crystal; space group; case; functional; near-Fermi-level density of states (DOS, window half-width ≈ 0.4 eV) [states/eV per atom]
MgSc; P4/mmm; -; WC; 1.089
ordered In0.75Ga0.25Sb; R3m; -; LAK; 0.053
MgLa2Ni2; P4/mbm; neutral v_Ni defect, 30-atom cell; DFT-PBEsol; 0.758
HfZrTi2Si8; Cm; -; r2SCAN+rVV10; 0.242